Calculated properties

r²SCAN+rVV10 shifted to the HSE06 gap gives C8H12O4S (P21) a long-wavelength refractive index of 1.63, a high-frequency dielectric constant of 2.67, an index of refraction n for 589 nm light of 1.65, an optical birefringence (λ → ∞) of 0.094, a refractive-index anisotropy at 589 nm of 0.099 and a Vd of 58.